GW (G₀W₀@PBEsol) gives ordered YSc0.5In0.5N2 (#10) a calculated band gap of 1.53 eV. GGA-PBEsol predicts that In3BP4 (#215) (remark: doubtful) has a hole mass (harmonic mean over directions) of 0.462 m_e. GGA-PBEsol predicts that Zn2SSe (R3m) (remark: without LO-TO splitting) has a top optical phonon of 301 cm-1. LAK gives Cd5S4Se (R3m) a mean electron mass of 0.17 m_e. GGA-PBE predicts that ordered AlP0.5As0.5 (#156) has a shear modulus (Hill average) of 42.00 GPa, a Young's modulus (Hill average) of 106.1 GPa, an elastic constant C11 of 136.4 GPa, an elastic constant C12 of 50.29 GPa and an elastic constant C13 of 35.74 GPa. r²SCAN gives RuCo4Si10 (C2/m) (+1.5% uniaxial strain along [010]) a volume of 13.0 Å³/atom. GGA-PBE predicts that Cr2CN (#166) (no spin) has a volume of 8.4 Å³/atom. GGA-PBEsol predicts that ZnAuInO4 (#160) has a volume of 12.9 Å³/atom.